Calculated properties

Formula, Space group, Case, Theory, Remark, Distance from B to Ga (the nearest Ga among the neighbors of B and of its starting site) [Å], Stretching force constant between B and Ga (the nearest Ga among the neighbors of B and of its starting site) [eV/Å²], Distance from B to Zn (the nearest Zn among the neighbors of B and of its starting site) [Å], Stretching force constant between B and Zn (the nearest Zn among the neighbors of B and of its starting site) [eV/Å²], Distance from B to Ga (the 2nd nearest Ga among the neighbors of B and of its starting site) [Å], Stretching force constant between B and Ga (the 2nd nearest Ga among the neighbors of B and of its starting site) [eV/Å²]
ZnInGaO4, R3m, "B atom occupying an O lattice site (B_{O}), ordered model, (3 Ga + 1 Zn)-coordinated O site, charge +3, B relaxed off the site, like an interstitial beside a vacancy", r²SCAN, its structure depends on the supercell's size, 3.06, 0.7, 3.17, 2.4, 3.81, 0.5